Computed values

Pb4GaZn3Mn4 (Amm2, No. 38) was studied in DFT (PBEsol) (remark: not the ground state), where its incompressibility equals 71 GPa.

Within DFT (PBEsol), SrB2ZrS3O3 (P1, No. 1) is found to have an incompressibility of 62 GPa.